According to r²SCAN, LiLaSn$_{2}$O$_{6}$ (space group I$\bar{4}$2m) (remark: doubtful: it includes the strain energy of another functional's geometry) has a formation enthalpy of -2.33 eV/atom.

At the PBEsol level, HfZrTi$_{2}$O$_{8}$ (space group Cm) (-1% strain applied along the [010] axis) (remark: without LO-TO splitting) shows an ω$_{max}$(Γ) of 850 cm-1.